Computed values

When Al4Se3STe2 in Cm is calculated with MS0, the calculated band-gap energy is 3.0 eV.
When the (11-20) surface of LiMnIrO6 in P312 (10.0 Å film) is calculated with DFT-HSE06, the EA is 6.4 eV.